DFT results

DFT-PBE run on trigonal In3P2As in P3m1 finished: modulus of rigidity (Hill average) = 28.16 GPa, Hill Young's modulus EH = 72.02 GPa, elastic stiffness constant C11 = 97.63 GPa, elastic stiffness constant C12 = 36.90 GPa, elastic stiffness constant C13 = 28.76 GPa, elastic stiffness constant C33 = 104.2 GPa